formula; symmetry; case; functional; remark; result
Ti₂WS₂Se₄; No. 156; (0001) in-plane biaxial strain of -2%; GFN1-xTB (tight binding); doubtful: it relaxed to a cell whose proportions differ from the given one's by over 8%; volume per atom 17.9 A^3/atom
SnZr₂; No. 194; -; r2SCAN meta-GGA; -; "N(E) within ~0.2 eV of EF 0.361 states/eV per atom; polycrystalline shear modulus in the Voigt-Reuss-Hill approximation 59.93 GPa; Young's modulus E in the Hill approximation 152.7 GPa; C11 203.0 GPa; C12 88.27 GPa; C13 50.73 GPa"
Co₂FeHf₂; No. 71; -; SevenNet-l3i5 (machine-learned potential); -; formation enthalpy -0.37 eV/atom
In₂AuIr₁₁Sc₂; No. 139; -; r2SCAN meta-GGA; doubtful: it includes the strain energy of another functional's geometry; formation enthalpy -0.28 eV/atom
Pb₅Y₄Ge; No. 12; -; r2SCAN meta-GGA; -; volume per atom 28.3 A^3/atom
Mo₃P₂; No. 127; -; DFT (PBEsol); -; "lowest Γ-point phonon frequency excluding acoustic modes (imaginary reported as negative) -71.68 cm⁻¹; reflectivity at 589 nm 66.49 %; index of refraction at 589 nm 2.600; imaginary part of the refractive index at 589 nm 4.251; index of refraction at 193 nm 2.307; imaginary part of the refractive index at 193 nm 2.495"
ordered In₀.₅Al₀.₅Te; No. 166; -; TM; -; volume per atom 27.3 A^3/atom
ZrY₂CaO₆; No. 146; +2.25% [0001]/[11-20] shear strain; r2SCAN meta-GGA; doubtful; hole effective mass mh* harmonically averaged over directions 2.852 mₑ
Co₆Mn₅Ge; No. 71; uniaxial strain ε = +1% along [001]; DFT (PBEsol); -; "largest Co–ligand distance in the first coordination shell 2.468 Å; average transverse strain -0.257 %"
Zn₃Ag₅; No. 10; -; MACE-MPA-0 (machine-learned potential); -; bulk elastic modulus 78 GPa
BiCd₂AcO₆; No. 146; R3-type order, 50% pairs of dissimilar atoms; MACE-MPA-0 (machine-learned potential); -; energy relative to the R3 ordering with 71% unlike pairs 8.151 meV/atom
In₄NPAs₂; No. 115; -; HSE06 hybrid DFT; -; volume per atom 23.9 A^3/atom